Crystal & Space group & System & Method & Result \\
\hline
GaKSe$_2$ & C2/c, #15 & (001)-plane biaxial strain: +0.8% & PET-OMAD-S (machine-learned potential) & strain energy per atom 0.278 meV atom⁻¹; average of the two in-plane principal stresses (tension taken as positive) 0.192 GPa \\
wurtzite zinc(II) sulfide & - & +2.4% uniaxial strain parallel to [11$\bar{2}$0] & MS-PBEl & strain energy per atom 3.480 meV atom⁻¹; tension-positive uniaxial stress 2.284 GPa \\
Cd$_2$Hg$_2$MgSe$_5$ & I$\bar{4}$m2, #119 & -1.2% uniaxial strain parallel to [110] & vdW-DF & strain energy per atom 0.282 meV atom⁻¹; tension-positive uniaxial stress -0.233 GPa \\
magnesium boron nitride & P4/mmm, #123 & (001)-plane biaxial strain: -0.8% & MACE-MPA-0 (machine-learned potential) & strain energy per atom 0.872 meV atom⁻¹; average of the two in-plane principal stresses (tension taken as positive) -1.621 GPa \\
cubic perovskite potassium tantalum oxide & - & under +5.4% shear between [001] and [110] & BLYP & strain energy per atom 11.92 meV atom⁻¹; shearing stress 5.303 GPa \\
CSY$_2$ & R3m, #160 & (11$\bar{2}$0)-plane biaxial strain: -1.5% & MS1 & strain energy per atom 6.722 meV atom⁻¹; average of the two in-plane principal stresses (tension taken as positive) -3.660 GPa \\
M'-yttrium tantalate & - & under +1.5% shear between [010] and [100] & GGA-PBEsol & strain energy per atom 0.620 meV atom⁻¹; shearing stress 1.095 GPa \\
AuBaIn$_3$ & I4mm, #107 & (110)-plane biaxial strain: -1% & PET-MAD-S 1.6 (machine-learned potential) & strain energy per atom 1.540 meV atom⁻¹; average of the two in-plane principal stresses (tension taken as positive) -0.878 GPa \\
Ba2CuAu & P63/mmc & +1.5% uniaxial strain along [1-100] & CHGNet 0.3.0 (machine-learned potential) & strain energy per atom 0.508 meV atom⁻¹; tension-positive uniaxial stress 0.270 GPa \\
Mg$_2$N$_2$Sr & P$\bar{3}$m1, #164 & -1.5% uniaxial strain parallel to [1$\bar{1}$00] & AM05 & strain energy per atom 1.776 meV atom⁻¹; tension-positive uniaxial stress -2.543 GPa \\
In$_2$SSe$_5$Y$_2$ & Cm, #8 & -4.5% uniaxial strain parallel to [001] & PET-OMat-S+D3(BJ) (machine-learned potential) & strain energy per atom 8.479 meV atom⁻¹; tension-positive uniaxial stress -1.985 GPa \\
Ga3AlAs2Sb2 & Pmm2 & +1.6% biaxial strain in the (100) plane, other dimensions held & GGA-PBEsol & strain energy per atom 5.296 meV atom⁻¹; average of the two in-plane principal stresses (tension taken as positive) 1.973 GPa \\
Zn3S2Te & I-4m2 & -0.5% uniaxial strain along [001] & LDA & strain energy per atom 0.087 meV atom⁻¹; tension-positive uniaxial stress -0.260 GPa \\
CdSn2As2 & R-3m & +4.5% shear strain between [11-20] and [1-100] & SevenNet-0 (machine-learned potential) & strain energy per atom 2.414 meV atom⁻¹; shearing stress 0.726 GPa \\
SnTi$_2$ & P6$_3$/mmc, #194 & (0001)-plane biaxial strain: -3% & PET-OMat-S (machine-learned potential) & strain energy per atom 33.34 meV atom⁻¹; average of the two in-plane principal stresses (tension taken as positive) -10.26 GPa \\
half-Heusler PdSbSc & - & (001)-plane biaxial strain: +1% & GGA-PBEsol & strain energy per atom 1.979 meV atom⁻¹; average of the two in-plane principal stresses (tension taken as positive) 1.579 GPa \\
tetragonal perovskite lead titanium oxide & - & -1% uniaxial strain parallel to [100] & GGA-PBEsol & strain energy per atom 0.433 meV atom⁻¹; tension-positive uniaxial stress -1.047 GPa \\
AlPt$_2$Sc$_3$ & Immm, #71 & (001)-plane biaxial strain: -3% & MACE-MPA-0 (machine-learned potential) & strain energy per atom 19.22 meV atom⁻¹; average of the two in-plane principal stresses (tension taken as positive) -5.570 GPa \\
hafnium triselenide & P2$_1$/m, #11 & (001) biaxial strain, ε$_∥$ = -1.5%, ε$_⊥$ = 0 & r²SCAN+D3(BJ) & strain energy per atom 4.858 meV atom⁻¹; average of the two in-plane principal stresses (tension taken as positive) -2.273 GPa \\
Ag$_3$BiO$_6$Tl$_2$ & C2/m, #12 & (100)-plane biaxial strain: +0.8% & GGA-PBEsol & strain energy per atom 0.674 meV atom⁻¹; average of the two in-plane principal stresses (tension taken as positive) 0.811 GPa \\
Al$_2$As$_3$Ga & P3m1, #156 & (11$\bar{2}$0) biaxial strain, ε$_∥$ = +2.4%, ε$_⊥$ = 0 & LDA & strain energy per atom 13.68 meV atom⁻¹; average of the two in-plane principal stresses (tension taken as positive) 3.952 GPa \\
hexagonal zinc(II) selenide & - & under +1.8% shear between [11$\bar{2}$0] and [1$\bar{1}$00] & Stillinger-Weber (force field) & strain energy per atom 0.632 meV atom⁻¹; shearing stress 0.504 GPa \\
NaAgHgGeSSe3 & P1 & +2% biaxial strain in the (010) plane, other dimensions held & GGA-PBEsol & strain energy per atom 4.453 meV atom⁻¹; average of the two in-plane principal stresses (tension taken as positive) 1.378 GPa \\
As$_6$In$_7$P & R3m, #160 & +2% uniaxial strain parallel to [11$\bar{2}$0] & GFN1-xTB (tight binding) & strain energy per atom 1.483 meV atom⁻¹; tension-positive uniaxial stress 0.860 GPa \\
cubic boron arsenide & - & under +5.4% shear between [110] and [001] & BEEF-vdW & strain energy per atom 18.36 meV atom⁻¹; shearing stress 7.740 GPa \\
Al$_3$InN$_3$P & Pm, #6 & (001) biaxial strain, ε$_∥$ = -2.25%, ε$_⊥$ = 0 & r²SCAN & strain energy per atom 16.89 meV atom⁻¹; average of the two in-plane principal stresses (tension taken as positive) -8.952 GPa \\
AlInO$_3$ & R3m, #160 & +1.5% uniaxial strain parallel to [11$\bar{2}$0] & PET-OMAD-S (machine-learned potential) & strain energy per atom 1.470 meV atom⁻¹; tension-positive uniaxial stress 2.893 GPa \\
ordered In$_{0.25}$Al$_{0.75}$As & P$\bar{4}$3m, #215 & uniaxial ε_[001] = +1.6%, ε$_⊥$ = 0 & GFN1-xTB (tight binding) & strain energy per atom 1.469 meV atom⁻¹; tension-positive uniaxial stress 1.298 GPa \\
hafnium dioxide & P4$_2$/nmc, #137 & (110)-plane biaxial strain: -1.5% & GGA-PBEsol & strain energy per atom 7.782 meV atom⁻¹; average of the two in-plane principal stresses (tension taken as positive) -7.478 GPa \\
InIrMgZr & F$\bar{4}$3m, #216 & (001)-plane biaxial strain: +1.5% & LAK & strain energy per atom 3.360 meV atom⁻¹; average of the two in-plane principal stresses (tension taken as positive) 1.872 GPa \\
Na$_2$O$_6$SeSi & R3, #146 & (11$\bar{2}$0) biaxial strain, ε$_∥$ = +2.25%, ε$_⊥$ = 0 & GGA-PBEsol & strain energy per atom 7.400 meV atom⁻¹; average of the two in-plane principal stresses (tension taken as positive) 4.659 GPa \\
BaAu2O4 & I41/a & +2.4% uniaxial strain along [001], other dimensions held & WC & strain energy per atom 6.479 meV atom⁻¹; tension-positive uniaxial stress 5.607 GPa \\